{"compound": "ordered W0.75Mo0.25C", "system": "(100)-oriented film, about 7 Å thick ({11-20} on the underlying hexagonal axes), with Nb for the outermost Mo", "method": "DFT-HSE06", "theoretical band-gap energy [eV]": 0.0}
{"compound": "WPtNi2", "space_group": "No. 119", "method": "DFT-r2SCAN", "theoretical band-gap energy [eV]": 0.0}
{"compound": "Ba2Ag", "system": "(100)-oriented film, about 12 Å thick, with Cu for the outermost Ag", "method": "DFT-PBEsol", "theoretical band-gap energy [eV]": 0.0}
{"compound": "In2Ga7BN10", "space_group": "No. 1", "method": "MS0", "theoretical band-gap energy [eV]": 1.4}